First-principles data

r²SCAN run on hcp La (P63/mmc), (10-10) surface, thickness t = 9.5 Å finished: work function = 3.08 eV; vs expt.: La (α, hexagonal, P63/mmc): work function 3.5 eV
PBEsol run on Mo2WNb2 (R-3m), (0001) surface, thickness t = 9.2 Å finished: mean distance to the nearest neighbour = 2.617 Å, distance between the film's outermost nuclei = 7.703 Å, shortest distance between two atoms = 2.479 Å
r²SCAN run on W3Nb3C5 (Cm) finished: volume = 11.7 Å³ per atom
rev-vdW-DF2 run on orthorhombic AgF2, atomically thin sheet, 1 ML finished: work function = 7.36 eV